| Compound | Space group | Method | Formation energy per atom [eV atom⁻¹] |
|---|---|---|---|
| Mg2WRh3 | P4/mmm | r2SCAN meta-GGA | -0.4 |
| RaPbWO$_{6}$ | P312, #149 | r²SCAN+rVV10 | -2.1 |